DFT results

1. InGa6As7 [R3], neutral vacant Ga site (site 2 of 2), 28-atom cell: DFT-r2SCAN theoretical widest DOS gap near the Fermi level E_F 0.767 eV, theoretical HOMO-LUMO gap 0.000 eV
2. ZrPd5Zn4 [P4/mmm], In substituting for Zn (site 2 of 2), 1 in 16: DFT-PBEsol density of states N(E) averaged over approximately E_F ± 0.4 eV 0.446 states/eV per atom
3. Fe4Co4SiGe3 [Pm]: DFT-r2SCAN density ρ 8.273 g cm⁻³, average nearest-neighbour interatomic distance 2.386 angstrom, a 4.978 angstrom, b-axis length 3.932 angstrom, unit-cell edge length c 7.231 angstrom, β (conventional cell) 90.60 degrees
4. PtBiSe [Pmn21]: BEEF-vdW (remark: doubtful: the average over energy may be far from the value at the Fermi level itself, and can even change the other way) density of states N(E) averaged over approximately E_F ± 0.4 eV 0.468 states/eV per atom
5. VMn2Ga [Fm-3m], (110) surface plane, 4.1 Å film: DFT-PBEsol (remark: doubtful) density of states N(E) averaged over approximately E_F ± 0.2 eV 0.816 states/eV per atom, spin polarization around the Fermi energy -34.79 %, maximum site-projected spin moment 2.264 μ_B
6. Nb5W4Al [P4/mmm]: DFT-HSE06 (remark: doubtful: it includes the strain energy of another functional's geometry) heat of formation -0.10 eV atom⁻¹
7. Mg2Hg4SeS5 [P1]: DFT-r2SCAN density ρ 5.937 g cm⁻³, average nearest-neighbour interatomic distance 2.509 angstrom, a 7.178 angstrom, b-axis length 7.210 angstrom, unit-cell edge length c 7.215 angstrom, mean nearest-neighbour (NN) distance of sulfur for a coordination number of 4 2.533 angstrom
8. ordered Ba0.5Sr0.5Cd0.5Hg1.5 [R3m]: DFT-PBEsol V/N 27.8 Å³/atom